Computed values

Compound, Symmetry, Functional, Result
TaMoGaB2, "Pmmn, #59", r2SCAN, mean atomic volume 11.5 Å³ per atom
Mg11Cd6Zn12GeSe30, P1, HSEsol, calculated energy band gap 1.37 eV